Calculations on NaGaWO5 [C2/c, monoclinic] with r2SCAN meta-GGA yield an effective mass of holes at 20° to the ab-plane normal of 2.7 mₑ, a hole mass along the b-axis of 4.9 mₑ and an effective hole mass along a direction 20° from the a axis of 6.0 mₑ.
With r²SCAN+rVV10, we obtain for the 121Sb Mössbauer spectrum of GeSb2Se4 [R3m] a site-averaged isomer shift δ_IS (rel. to InSb) of -7.07 mm/s.
With r2SCAN meta-GGA, we obtain for CaPt3P [P4mm, tetragonal] an incompressibility of 157 GPa.
Calculations on KCdSeF [P63mc] with r²SCAN+rVV10 yield a heat of formation of -1.81 eV/atom.
With r2SCAN meta-GGA, we obtain for Tutton salt Rb2Cu(SO4)2·6H2O a distance to the convex hull of 0.0 meV per atom, an atomisation energy per atom of 3.87 eV/atom and a theoretical density of 2.61 g/cm3. In experiments on it, the density is 2.57 g/cm³.
With r2SCAN meta-GGA, we obtain for Ir-193 Mossbauer data on Sc3Ir7Si4 [C2/m, monoclinic] a ⟨δ⟩ relative to Ir metal of 0.20 mm/s.
With r2SCAN meta-GGA, we obtain for BaPdCu2Ga4 [R-3m] an average Bader volume per Ba atom of 29.1 Å3, an average Bader volume per Pd atom of 17.3 Å3, an average Bader volume per Cu atom of 15.6 Å3 and an average Bader volume per Ga atom of 18.5 Å3.
With HSE06 hybrid DFT, we obtain for C10H6N2O4Se2 [P21/c] a calculated direct band gap of 1.88 eV and a calculated SOC-corrected band gap of 1.88 eV.